DFT results

rev-vdW-DF2 predicts that AlF2* dissociation to AlF* + F* at the (100) surface of rhodium (remark: this method missed its lab check) has an activation barrier from the adsorbed reactant of 0.84 eV.
rev-vdW-DF2 gives the reaction Ir(cyclo[CH2CH2CHCHCH2CHCHCH])(MeCp)* → Ir(MeCp)* + cyclo[CH2CH2CHCHCH2CHCHCH]* on Ir(100) (remark: this method missed its lab check; an adsorbate's ring lies on the surface, and has nearly left its metal; close to its periodic image, so may depend on the cell's size; DFT didn't follow the whole path) an activation barrier from the adsorbed reactant of 1.07 eV.
optB88-vdW//rev-vdW-DF2 gives N2O(ads) → NO(ads) + N(ads) on Me-amd-precovered (3.1 nm⁻²) Ru(0001) (1.59 nm² cell, Me-amd: N,N'-dimethylacetamidinate) (remark: the same calculation in rev-vdW-DF2 missed its lab check on clean surfaces' barriers) an activation barrier from the adsorbed reactant of 0.18 eV and an energy of the transition state relative to the gas-phase reactant of -1.03 eV.